Calculated properties

Task: estimate the PBEsol+DMFT result for Al substituting for Si (next to 9 Ir and 1 Ni) in Ir3NiSi2 (Pmc21) (1 in 8).
Answer: maximum long-time d-shell magnetic moment in the paramagnetic phase 0.114 μB and largest equal-time local magnetic moment of any d shell 1.007 μB

Task: estimate the PBEsol result for Al2Cu3Hf2Ni (P3m1).
Answer: elastic stiffness coefficient c33 278.3 GPa, elastic stiffness coefficient c44 76.38 GPa, Poisson's ratio ν_H in the Hill approximation 0.273, polycrystalline P-wave velocity 5.268 km/s, polycrystalline transverse sound velocity 2.946 km/s and Debye temperature Θ_D from the average sound velocity 399.5 K

Task: estimate the HSE06 result for the (010) surface of MgZn3SSe3 (Cm) (4.0 Å film).
Answer: avg. NN distance r_NN 2.339 Å, film thickness t from the outermost nuclear positions 2.658 Å and shortest interatomic distance 2.267 Å

Task: estimate the r²SCAN result for a neutral B-site vacancy (site 5 of 5) in B5Ga2P6Sb (R3m) (42-atom cell) (remark: doubtful: a label or description may not fit the structure that was computed).
Answer: average outward displacement of the defect's nearest neighbors -0.321 Å

Task: estimate the r²SCAN result for LiTi3Co8Si4 (Pm-3m) (remark: doubtful).
Answer: density of states within about 0.4 eV of the Fermi energy 0.313 states/eV per atom

Task: estimate the HSE06 result for Cd2Mg2Se3Te (R3m).
Answer: volume per atom 29 A^3/atom

Q: What does MS0 give for a neutral Ba-site vacancy in AlBa3N3 (P63/m) (42-atom cell) (remark: doubtful)?
A: The calculated widest gap in the density of states around E_F is 0.281 eV.

Task: estimate the r2SCAN+D3(BJ) result for the (0001) surface plane of tin sesquiselenide (Sn2Se3) (R-3c) (6.5 Å film).
Answer: electron affinity (EA) 4.4 eV

Q: What does r²SCAN give for Cd substituting for Al in YAlGeO5 (Pbam) (1 in 4)?
A: The cell parameter a is 7.307 Å, the lattice constant b is 8.455 Å, the c-axis length is 5.702 Å, the avg. dopant–NN distance (6 neighbors) is 2.135 Å and the relative change in volume per atom is 3.995 %.

Task: estimate the HSEsol result for Pd3Sn (100) (I4/mmm) (4.1 Å film).
Answer: E_vac − E_F 4.8 eV

Task: estimate the MACE-MPA-0+D3(BJ) (machine-learned potential) result for Al2O7Si2 (C2/m).
Answer: Voigt–Reuss–Hill shear modulus 75.51 GPa, Young's modulus E in the Hill approximation 199.2 GPa, Poisson's ratio ν_H in the Hill approximation 0.319, polycrystalline P-wave velocity 9.151 km/s, polycrystalline transverse sound velocity 4.720 km/s and Debye temperature Θ_D from the average sound velocity 732.9 K

Task: estimate the BEEF-vdW result for AuNi6Zn5 (001) (P2/m) (18.7 Å film) (remark: doubtful: the cell's symmetry or starting geometry may have kept it from a lower structure).
Answer: E_vac − E_F 5.0 eV

Task: estimate the r2SCAN+D3(BJ)-ATM result for a neutral Y-site vacancy (site 1 of 3) in yttrium(III) selenide (Y2Se3) (C2/m) (30-atom cell, Se-rich) (remark: doubtful: it includes the strain energy of another functional's geometry).
Answer: energy of formation 3.7 eV

Task: estimate the HSE06 result for Al3GaIn2P6 (C2).
Answer: calculated widest gap in the density of states around E_F 2.255 eV and calculated energy of the lowest unoccupied state relative to the highest occupied state 2.255 eV

Q: What does r²SCAN give for a substitutional Ag impurity at the In site in In2Ru (P4/mmm) (1 in 16)?
A: The density of states within about 0.4 eV of the Fermi energy is 0.461 states/eV per atom.

Task: estimate the HSE06 result for B2GdRu2 (010) (Fddd) (6.7 Å film) (remark: doubtful: the run may have ended in a false, metastable or unconverged electronic or spin state).
Answer: total magnetic moment per atom 1.4 Bohr magnetons per atom